DFT-r2SCAN gives a (10-10)-oriented surface of VCr$_{2}$MnTe$_{6}$ in P-31m, trigonal a work function φ of 4.93 eV.
DFT-r2SCAN predicts that a (20-21)-oriented surface of Zr$_{3}$N in P6$_{3}$22, hexagonal has a work function φ of 3.05 eV.
DFT-r2SCAN predicts that a (10-14)-oriented surface of rhombohedral perovskite NiLaO$_{3}$ has a work function φ of 5.64 eV.
DFT-r2SCAN gives a (2-1-13)-oriented surface of Fe$_{8}$Si in R-3, rhombohedral a work function φ of 4.78 eV.
DFT-r2SCAN gives a (100)-oriented surface of GaInTa$_{2}$Hf$_{3}$Si in P2$_{1}$/m, monoclinic a work function φ of 4.76 eV.
DFT-PBEsol predicts that the (10-2) surface of V8ReGe in P2/m has a work function φ of 4.32 eV.
r2SCAN+rVV10 predicts that a (100)-oriented surface of Sr$_{2}$Sb in I4/mmm, tetragonal has a work function φ of 2.73 eV.
DFT-PBEsol gives a (121)-oriented surface of Ni$_{2}$FeGe$_{3}$ in Pnma, orthorhombic a work function φ of 4.61 eV.